{"formula": "a free-standing (001) film of 6 cation layers cut from monoclinic (P21/c) Hf0.5Zr0.5O2", "case": "Hf and Zr in alternate planes, 2×1 cell, bare, doped with 1 Ce for Hf per 53 Å² cell, dopants in the outermost cation layer at the face with the lower vacuum level before doping", "xc": "r2SCAN+rVV10", "remark": "not checked against measurements", "solution energy per cerium atom from fluorite CeO2, releasing monoclinic HfO2 [eV per Ce]": -0.368, "ΔE_vac(doped) − ΔE_vac(undoped), both taken as the originally higher-E_vac face minus the originally lower one [eV]": 0.63}
{"formula": "I41/amd TiO2 (anatase) as a freestanding (101) slab 6 cation layers thick", "case": "2×1 cell, bare, 1 Ce_Ti per 39 Å² cell, dopants in the outermost cation layer", "xc": "one-shot HSE06 on r2SCAN+rVV10 orbitals and geometries", "remark": "not checked against measurements", "solution energy (taking up fluorite CeO2 and giving off rutile TiO2) [eV per Ce]": 0.952}